First-principles data

[r²SCAN] HfNbN2 (I41/amd): magnetic moment = 0.00 μB per atom
[r²SCAN] B6 Sc2 Zn1 (Cmmm): magnetic moment = 0.00 μB per atom
[r²SCAN] Hf1 Si1 Te1 (P4/nmm): magnetic moment = 0.00 μB per atom
[r²SCANh] Cs2 Li1 O4 Ta1 (Fddd): magnetic moment = 0.00 μB per atom
[r²SCAN] C1 N10 O6 Sc17 (C2/m): magnetic moment = 0.00 μB per atom
[PBEsol] Mo1 Si3 Zr4 (I4/mcm): magnetic moment = 0.00 μB per atom
[r²SCAN+rVV10] C1 N2 O3 Si2 (R32): magnetic moment = 0.00 μB per atom
[r²SCAN] Cu1 Li2 Sb1 (P4/nmm): magnetic moment = 0.00 μB per atom
[r²SCAN] Mg6 S1 Se5 (C2/m): magnetic moment = 0.00 μB per atom
[r²SCAN] Bi2 Ca6 Ru1 (P2_1/c): magnetic moment = 0.00 μB per atom
[r²SCAN] Mg4RhPtAgCd (P4/mmm): magnetic moment = 0.00 μB per atom
[r²SCAN] In2SbTe (P4/mmm): magnetic moment = 0.00 μB per atom
[r²SCAN] ordered RuGe0.75Si0.25 (R3): magnetic moment = 0.00 μB per atom
[HSE06] CaGa2P2 (P63/mmc): magnetic moment = 0.00 μB per atom
[r²SCAN+rVV10] ordered Hg0.5Cd0.5Te (Cmmm): magnetic moment = 0.00 μB per atom
[r²SCAN] As3 Cu2 Mn3 (I4/mmm): magnetic moment = 0.56 μB per atom
[r²SCAN] Cs1 Rb1 Te3 Zr1 (P2_1/c): magnetic moment = 0.00 μB per atom
[r²SCAN] In1 Li1 Pt1 Ti1 (P4/nmm): magnetic moment = 0.00 μB per atom
[r²SCAN+rVV10] Bi3 Tl1 (Pm-3m): magnetic moment = 0.00 μB per atom
[r²SCAN] Co1 Ir2 Mg1 Sb3 Ta1 V1 (Cm): magnetic moment = 0.00 μB per atom
[r²SCAN] Au3 Ta2 W1 (P4/mmm): magnetic moment = 0.00 μB per atom
[HSE06] KGdS2 (R-3m) (remark: the magnetic order is undecided): magnetic moment = 0.00 μB per atom
[PBEsol] C4 Co1 Sc3 (Immm): magnetic moment = 0.00 μB per atom
[vdW-DF-cx] Cu6Pd3Te5 (I4/mmm): magnetic moment = 0.00 μB per atom
[r²SCAN] B2 O5 Ti1 (P2_1/c): magnetic moment = 0.00 μB per atom
[r²SCAN] In1 O6 Sn1 Ta1 (P312): magnetic moment = 0.00 μB per atom
[HSE06+D3] As1 Ga1 H1 I1 (P3m1): magnetic moment = 0.00 μB per atom
[r²SCAN] Co1 Fe2 Ni3 Pt3 (C2): magnetic moment = 1.27 μB per atom
[r²SCAN+rVV10] Ge1 Te2 Tl1 (Pbam): magnetic moment = 0.00 μB per atom
[r²SCAN+rVV10] Bi2 F4 Hg4 O4 Ta1 (P-1): magnetic moment = 0.00 μB per atom
[r²SCAN] ordered Sr0.5Ca0.5SnO3 (R-3): magnetic moment = 0.00 μB per atom
[r²SCAN] Be4Pd2Se5S (P-4m2): magnetic moment = 0.00 μB per atom